DFT results

Calculations on NaLiTaNbO6 [R3] with r2SCAN (remark: doubtful: it includes the strain energy of another functional's geometry) yield a formation energy referenced to the R3 phases of Li2TaNbO6 and Na2TaNbO6 of 17.64 meV/atom.